Simulation summary

With PBEsol on r2SCAN+rVV10 geometries, we obtain for a vacuum-separated Hf0.5Zr0.5O2 (001) slab containing 6 cation planes and constructed from the non-centrosymmetric orthorhombic structure (space group Pca2_1) (polar axis along c, alternating Hf and Zr planes, 1 H2O adsorbed on each surface and 1 H⁺ transferred from the positive to the negative surface per 26 Å² cell) (remark: not checked against measurements) a surface energy γ (mean of both faces, relative to the crystal and free H2O at 0 K) of 0.66 J/m², an energy measured from the monoclinic (P21/c) bulk and a reservoir of free H2O at 0 K of 236.2 meV per cation and a parent bulk phase energy with the monoclinic (P21/c) bulk set to zero of 55.8 meV per cation.